First-principles data

## cubic AlOs [No. 221], K dopant on an Al site (KAl), element-rich limits at μ_i = μ_i(pure element) or where a vacancy formation energy reaches zero, other compounds neglected
r2SCAN results
remark: not checked against measurements
solution energy (Os-rich, K from bulk K): 8.00 eV
solution energy (Al-rich, K from bulk K): 8.89 eV

## orthorhombic titanium disilicide (TiSi₂) [No. 63], P at an interstitial site (Pᵢ), lowest-energy site, P referenced to PH₃ with H₂ as by-product
RPBE on rescaled r2SCAN geometries results
remark: not checked against measurements; the lowest interstitial has a host atom off its site, which may take a high barrier to reach; in the undisturbed crystal it would dissolve less, bind to vacancies more strongly and perhaps move faster
solution energy (without zero-point energy): 4.35 eV
solution energy (with zero-point energy from r2SCAN): 4.18 eV

## cubic tantalum carbide (TaC) [No. 225], Ir at an interstitial site (Irᵢ)
optB86b-vdW on r2SCAN geometries results
remark: not checked against measurements; it pushes an atom of C off its site
solution energy (against bulk Ir): 9.08 eV

## a-SiO_x with x = 1.75 (simulation cell: Si₄₀O₇₀), one triplet O2 molecule, at the minimum-energy site of one simulation cell, centre 2.97 Å from the closest atom of the guest-free glass, closest contact O···O = 3.02 Å
r2SCAN+rVV10 results
remark: not checked against measurements; the glass is a bond-switching model; the search can miss sites where the gas takes an electron or reacts
solution energy (from the free gas, negative if bound): -0.30 eV
zero-point correction to the solution energy: 0.02 eV